Calculations on the reaction O-H* + SiH2(NHtBu)2 → O-SiH(NHtBu)2* + H2 (first ligand exchange) on amorphous SiO2 with 4.1 OH per nm² (1.45 nm² cell) with r2SCAN+rVV10 (remark: one patch of a glass that a learned potential made) yield an equilibrium length of the product's newly created Si-O bond of 1.64 angstrom.

Calculations on the etch step (*Ge)2(*GeH)Si(OH) + H2O(g) + H2O(g) → (*Ge)(*GeH)Si(OH)2 + *GeH + H2O(g) (H2O breaking the Si-Ge back bond, with a second H2O as the proton's relay) on H-covered Si0.5Ge0.5(100) surface (2×1, 1 H on each dimer atom) (reacting Si: initial d(Si-O) = 1.66 Å, d(Si-Ge) = 2.39, 2.39, 2.46 Å, 2.39 Å bond broken, 1.22 nm² supercell) with r2SCAN+rVV10 (remark: one random arrangement of the alloy) yield an equilibrium length of the product's new Si-O bond of 1.65 angstrom and an equilibrium length of the product's new Ge-H bond of 1.54 angstrom.